At the r²SCAN level, the Ca-Au-Zn-Sn compound CaAu4Zn2Sn in R-3m, no. 166 shows an electrons per atom (filled shells, Sn 5p) of 2.9 and a band centre from the Fermi level (filled shells, Sn 5p) of -3.15 eV.
At the r²SCAN level, the La-Zn-Ga compound LaZnGa4 in Cmcm, no. 63 shows an interband ε2 (3 eV) of 15 and an interband ε2 (5 eV) of 5.9.
At the HSE06 level, Na6MnF12 in P-1 shows a calculated least direct gap of 2.18 eV.
At the r²SCAN level, Hf3IrZn2 in P-3m1 shows a colour CIELAB (L*) of 78, a colour CIELAB (a*) of 0.00, a colour CIELAB (b*) of 5 and a colour CIELAB (C*) of 5.
At the HSE06 level, CrFeP2 in Pmn21 shows a calculated band gap of 0.0 eV.
At the r²SCAN level, Zr3Zn3Ga2 in Cmcm shows a volume of 18 Å³/atom.
According to r²SCAN, Na6CrP4 (sodium chromium phosphide) in P63mc, no. 186 has a mean Bader basin volume (Na) of 10.2 Å³, a mean Bader basin volume (Cr) of 11.6 Å³ and a mean Bader basin volume (P) of 42.6 Å³.
At the r²SCAN level, the Ag-Zn-Sn compound Ag2ZnSn in P4/mmm, no. 123 shows a volume of 19 Å³/atom.
At the r²SCAN level, the Zr-Nb-Tc compound ZrNb2Tc3 in P4/mmm, no. 123 shows a mean Bader basin volume (Zr) of 13.3 Å³, a mean Bader basin volume (Nb) of 13.7 Å³ and a mean Bader basin volume (Tc) of 19.5 Å³.
At the r²SCAN shifted to the HSE06 gap level, Rb3CmSb2O6 in P-3m1 shows a refractive index at long wavelengths of 1.88, an electronic permittivity of 3.53, a refractive index at 589 nm of 1.94, a birefringence at long wavelengths of 0.066, a birefringence at 589 nm of 0.081 and a Abbe number of 20.
According to r²SCAN, Ca2TiTaN4 (calcium titanium tantalum nitride) in P2/m, no. 10 has a nearest neighbours (Ta–N) of 2.13 Å, a nearest neighbours (Ti–N) of 2.15 Å and a nearest neighbours (Ca–N) of 2.41 Å.
At the r²SCAN level, the Fe-Pt-Ag compound Fe2Pt8Ag in C2/m, no. 12 shows a volume of 15 Å³/atom.